According to r²SCAN, Rh1 Si3 Sr2 (#191) has an E_f of -0.6 eV/atom. According to r2SCAN+U, HoVO3 (Pnma) has a ρ of 7.87 g/cm^3 and an energy above the convex hull of competing phases of -47 meV atom⁻¹. At the r2SCAN+rVV10 level, C2 Ho1 Li1 N4 (#15) shows an E_f of -0.9 eV/atom. At the r²SCAN level, B2 Ca1 Os2 (#43) shows a mean atomic volume of 15 Å³ per atom.